Calculated properties

With HSE06 on r²SCAN geometries, we obtain for an In atom (bonded to 5 O at 2.08 to 2.29 Å) in melt-quenched amorphous InGaZnO4 (quench rate 270 K/ps) (defect-free, quenched sample 8) (remark: such values missed their lab check, which had only other elements; a learned potential made the glass) a C_Q (e²qQ/h) of ¹¹⁵In of 82 MHz.